According to r2SCAN, tetragonal Al$_2$BAs$_3$ (space group I$\bar{4}$m2) (+1.5% biaxial strain in the (001) plane) has a strain along the (001) plane normal of -1.095 %.
According to r2SCAN, chalcopyrite AgAlS2 (space group I-42d) (+1.2% biaxial strain in the (001) plane) has a strain along the (001) plane normal of -1.793 %.
At the r2SCAN level, MgZrN2 (space group I41/amd) (-1% biaxial strain in the (001) plane) shows a strain along the (001) plane normal of 0.947 %.
According to HSE06, tetragonal Al$_4$NPAs$_2$ (space group P$\bar{4}$2m) (-1% biaxial strain in the (001) plane) has a strain along the (001) plane normal of 0.951 %.
At the r2SCAN level, ScMnAsO (space group P4/nmm) (+1% biaxial strain in the (001) plane) shows a strain along the (001) plane normal of -0.900 %.
At the HSE06 level, tetragonal Ba$_2$Sr$_2$P$_2$O (space group I4/mmm) (-1% biaxial strain in the (001) plane) shows a strain along the (001) plane normal of 0.538 %.
According to r2SCAN, tetragonal Y$_3$Co$_2$Ga (space group P4/mmm) (-0.75% biaxial strain in the (001) plane) has a strain along the (001) plane normal of 0.509 %.
At the r2SCAN+D3(BJ) level, YBiO2I2 (space group P4mm) (+1% biaxial strain in the (001) plane) shows a strain along the (001) plane normal of -0.917 %.